{"formula": "tetragonal Ag2MgSiS4", "sg": "I-42m, no. 121", "xc": "r2SCAN", "remark": "signs depend on the cell's orientation", "Pockels tensor component r41 (electronic part) [pm/V]": 0.36, "Pockels tensor component r63 (electronic part) [pm/V]": 0.41}
{"formula": "In2SiO5", "sg": "Pnnm", "xc": "r2SCAN", "high-frequency relative permittivity": 3.15, "lattice contribution to the permittivity ε_latt": 4.19, "real part of the refractive index": 1.77, "birefringence Δn": 0.039, "normal-incidence reflectance below the band gap": 0.078, "αe [Å³ per formula unit]": 11.4}
{"formula": "orthorhombic MnCoGe", "xc": "r2SCAN", "a-axis CTE at room temperature [ppm/K]": 16.0, "αb (300 K) [ppm/K]": 13.4, "αc(300 K) [ppm/K]": 8.0}
{"formula": "rhombohedral CaMgS2", "sg": "R-3m, no. 166", "case": "p-type transport", "xc": "r2SCAN with spin–orbit coupling", "Seebeck coefficient S at room temperature and doping concentration 1e+18 cm⁻³ [uV/K]": 472, "Seebeck coefficient S at room temperature and doping concentration 1e+19 cm⁻³ [uV/K]": 280, "Seebeck coefficient S at room temperature and doping concentration 1e+20 cm⁻³ [uV/K]": 130, "Seebeck coefficient S at room temperature and doping concentration 1e+21 cm⁻³ [uV/K]": 68}
{"formula": "tetragonal Ba2SeF2", "sg": "I4/mmm, no. 139", "case": "at a temperature of 300 K", "xc": "r2SCAN+rVV10", "size of cubic forces relative to harmonic forces in per cent for classical thermal motion": 20, "four-phonon percentage of the total scattering rate of heat-carrying phonons": 14, "percentage of lattice thermal conductivity from wave-like tunnelling": 3}
{"formula": "tetragonal Mn3O2F4", "sg": "P4_2/mnm, no. 136", "xc": "HSE06", "high-frequency relative permittivity": 3.24, "real part of the refractive index": 1.80, "birefringence Δn": 0.171, "normal-incidence reflectance below the band gap": 0.082, "αe [Å³ per formula unit]": 10.9}
{"formula": "orthorhombic Hf3PN6", "sg": "Cmc2_1, no. 36", "xc": "r2SCAN", "remark": "has imaginary modes", "min. phonon freq. (imag. as negative) [cm^-1]": -185, "upper limit of the phonon spectrum [cm^-1]": 981}
{"formula": "hexagonal Pr4NS3Cl3", "sg": "P6_3mc, no. 186", "xc": "r2SCAN", "remark": "4f levels left out", "energy above the ground-state hull [meV per atom]": 0.0, "ρ [g cm⁻³]": 4.87}
{"formula": "fischesserite Ag3AuSe2", "xc": "r2SCAN", "upper limit of the phonon spectrum [cm^-1]": 219, "highest LO phonon frequency at Γ [cm^-1]": 214, "mean phonon frequency [cm^-1]": 91, "first-moment Debye temperature [K]": 175, "maximum phonon gap [cm^-1]": 27, "ZPE [meV per atom]": 16.9}
{"formula": "AgCuZnSiTe4", "sg": "I-4", "xc": "r2SCAN+rVV10", "Ag root mean square displacement (1D RMSD) at 298 K [Å]": 0.155, "Cu root mean square displacement (1D RMSD) at 298 K [Å]": 0.136, "Zn root mean square displacement (1D RMSD) at 298 K [Å]": 0.132, "Si root mean square displacement (1D RMSD) at 298 K [Å]": 0.104, "Te root mean square displacement (1D RMSD) at 298 K [Å]": 0.113}
{"formula": "monoclinic Sr2ZnRhO6", "sg": "P2_1/c, no. 14", "xc": "r2SCAN", "mean Sr on-site force constant [N/m]": 98, "mean Zn on-site force constant [N/m]": 129, "mean Rh on-site force constant [N/m]": 557, "mean O on-site force constant [N/m]": 156}
{"formula": "triclinic GeVO(PO4)", "sg": "P-1, no. 2", "xc": "r2SCAN+U and HSE06", "static dielectric constant ε0": 12.3}
{"formula": "gadolinium orthoferrite (GdFeO3)", "case": "at a temperature of 300 K", "xc": "r2SCAN+U", "ω at 50% κph accumulation [cm^-1]": 62, "ω at 90% κph accumulation [cm^-1]": 227}
{"formula": "MgP", "sg": "P42/mnm", "xc": "r2SCAN", "mean Mg on-site force constant [N/m]": 95, "mean P on-site force constant [N/m]": 152}
{"formula": "SnSi2S6", "sg": "C2/c", "xc": "r2SCAN", "mean Sn on-site force constant [N/m]": 217, "mean Si on-site force constant [N/m]": 297, "mean S on-site force constant [N/m]": 158}
{"formula": "rhombohedral InIrSe3", "sg": "R-3, no. 148", "xc": "HSE06 with spin–orbit coupling", "number density of carriers of each sign without doping at 600 K [cm^-3]": 6.7e+16, "number density of carriers of each sign without doping at 900 K [cm^-3]": 1.4e+18}